DFT results

| formula | case | functional | remark | solute-induced change in the work of separation per solute atom in the Rice-Wang model, solute staying where cleavage leaves it (negative = embrittling) [eV] |
|---|---|---|---|---|
| Si solute atom in the Σ9 (114)/[1-10] symmetric tilt GB of face-centred cubic Rh | area per solute atom of 1.23 nm² | GGA-PBEsol | only its sign in r2SCAN was checked against measurements; the fracture surfaces are metastable | -0.49 |